With rev-vdW-DF2, we obtain for MoWSe2Te2 in P-6m2, hexagonal (+0.5% biaxial strain in the (0001) plane) a strain energy of 0.602 meV per atom and a mean in-plane stress σ∥ (positive = tensile) of 0.912 GPa.
With DFT (PBEsol), we obtain for CdZn2Mg3O6 in Pm, monoclinic (-2.4% uniaxial strain along [010]) a strain energy of 2.538 meV per atom and a stress along the uniaxial loading direction (positive for tension) of -2.649 GPa.
Calculations on Ti3PbSr2O9 in P4/mmm, tetragonal (+1% biaxial strain in the (001) plane) with PET-MAD-S 1.6 (machine-learned potential) yield a strain energy of 2.589 meV per atom and a mean in-plane stress σ∥ (positive = tensile) of 3.397 GPa.
With rigid-ion Morse (force field), we obtain for Ti3ZrSr4O12 in Pmmm, orthorhombic (+0.5% biaxial strain in the (010) plane) a strain energy of 0.683 meV per atom and a mean in-plane stress σ∥ (positive = tensile) of 1.713 GPa.
With DFT (PBE), we obtain for sphalerite (zinc sulfide) (-1% biaxial strain in the (111) plane) a strain energy of 2.095 meV per atom and a mean in-plane stress σ∥ (positive = tensile) of -1.521 GPa.
With PET-OMat-S (machine-learned potential), we obtain for ZnFe5O8 in F-43m, cubic (+1.2% uniaxial strain along [110]) a strain energy of 0.865 meV per atom and a stress along the uniaxial loading direction (positive for tension) of 1.967 GPa.
With PET-OMat-S (machine-learned potential), we obtain for Pt6Mo2W in C2/m, monoclinic (-0.8% uniaxial strain along [001]) a strain energy of 1.249 meV per atom and a stress along the uniaxial loading direction (positive for tension) of -3.241 GPa.
Calculations on ZnB2CSi in Pmn21, orthorhombic (+2.4% uniaxial strain along [100]) with CHGNet 0.3.0 (machine-learned potential) (remark: doubtful: it relaxed to a cell whose proportions differ from the given one's by over 8%) yield a strain energy of 3.864 meV per atom and a stress along the uniaxial loading direction (positive for tension) of 4.314 GPa.
Calculations on B20 cobalt monosilicide in P213, cubic (+2.4% biaxial strain in the (111) plane) with GFN1-xTB (tight binding) yield a strain energy of 10.46 meV per atom and a mean in-plane stress σ∥ (positive = tensile) of 5.648 GPa.
With DFT-LDA, we obtain for CuPt-ordered In0.5Al0.5P (+2.25% uniaxial strain along [11-20]) (remark: doubtful: it includes the strain energy of another functional's geometry) a strain energy of 9.350 meV per atom.
With DFT-LDA, we obtain for Si (silicon) in I-43m, cubic (+3.6% uniaxial strain along [001]) a strain energy of 11.09 meV per atom and a stress along the uniaxial loading direction (positive for tension) of 4.651 GPa.
With PET-OMat-S (machine-learned potential), we obtain for Ni3TiGeSi3 in Pm, monoclinic (+1.5% biaxial strain in the (001) plane) (remark: doubtful: it relaxed to a cell whose proportions differ from the given one's by over 8%) a strain energy of 2.106 meV per atom and a mean in-plane stress σ∥ (positive = tensile) of 1.558 GPa.
With revPBE+D3(BJ), we obtain for Hg2SeS in P-4m2 (-3.6% biaxial strain in the (100) plane) a strain energy of 14.46 meV per atom and a mean in-plane stress σ∥ (positive = tensile) of -2.185 GPa.
With rev-vdW-DF2, we obtain for In2Zn3S6 in P3m1, trigonal (+2.25% uniaxial strain along [1-100], other dimensions held) a strain energy of 2.973 meV per atom and a stress along the uniaxial loading direction (positive for tension) of 2.142 GPa.
With PET-OMAD-S (machine-learned potential), we obtain for L12 Pd3Au in Pm-3m (-1% biaxial strain in the (110) plane) a strain energy of 1.989 meV per atom and a mean in-plane stress σ∥ (positive = tensile) of -2.154 GPa.
With rigid-ion Morse (force field), we obtain for ScZnAlO4 in R3m (+2% biaxial strain in the (0001) plane, other dimensions held) a strain energy of 11.36 meV per atom and a mean in-plane stress σ∥ (positive = tensile) of 8.093 GPa.
With PET-OMat-S (machine-learned potential), we obtain for W2VTiN2 in C2221, orthorhombic (-3% biaxial strain in the (001) plane) a strain energy of 27.86 meV per atom and a mean in-plane stress σ∥ (positive = tensile) of -14.05 GPa.
With r2SCAN meta-GGA, we obtain for wolframite-type scandium niobate (-2% biaxial strain in the (001) plane) a strain energy of 9.868 meV per atom and a mean in-plane stress σ∥ (positive = tensile) of -6.534 GPa.
Calculations on naquite (iron monosilicide) (+1.6% uniaxial strain along [111], other dimensions held) with r2SCAN meta-GGA yield a strain energy of 3.873 meV per atom and a stress along the uniaxial loading direction (positive for tension) of 7.309 GPa.
Calculations on FeTaO2Se2 in P2/m (-1.5% uniaxial strain along [001]) with PET-OMat-S (machine-learned potential) yield a strain energy of 1.404 meV per atom and a stress along the uniaxial loading direction (positive for tension) of -1.550 GPa.
Calculations on TiZrBa2O6 in P4/mmm, tetragonal (+3.6% shear strain between [100] and [001]) with rigid-ion Morse (force field) yield a strain energy of 5.700 meV per atom and a τ of 3.673 GPa.
With PET-OMat-S+D3(BJ) (machine-learned potential), we obtain for HgCdC2O6 in R-3 (+1.5% biaxial strain in the (0001) plane) a strain energy of 2.379 meV per atom and a mean in-plane stress σ∥ (positive = tensile) of 2.085 GPa.
Calculations on Pb2BaC2O6F2 in R-3m, rhombohedral (-1.5% biaxial strain in the (10-10) plane) with rev-vdW-DF2 yield a strain energy of 2.142 meV per atom and a mean in-plane stress σ∥ (positive = tensile) of -1.371 GPa.
Calculations on Mg2BaP2 in P-3m1, trigonal (-1.2% biaxial strain in the (10-10) plane) with MACE-MPA-0+D3(BJ) (machine-learned potential) yield a strain energy of 2.715 meV per atom and a mean in-plane stress σ∥ (positive = tensile) of -1.534 GPa.